DFT results

Within HSE06 hybrid DFT, an orthorhombic AlZn<sub>2</sub>NO<sub>2</sub>(100) slab (space group Cmc2<sub>1</sub>) (9.5 Å film) is found to have an electron affinity (EA) of 2.87 eV.

a rhombohedral SnInBr<sub>3</sub>(11-20) slab (space group R-3) (7.8 Å film) was studied in WC, where its electron affinity (EA) equals 3.37 eV.

The (100) surface of MgSnFeF6 (space group C2) (10.5 Å film) was studied in HSE06 hybrid DFT, where its electron affinity (EA) equals 1.89 eV.

A two-dimensional crystal of monoclinic Sb<sub>2</sub>Te<sub>5</sub> (space group C2/m) (1 layer) was studied in HISS+SOC, where its electron affinity (EA) equals 4.21 eV.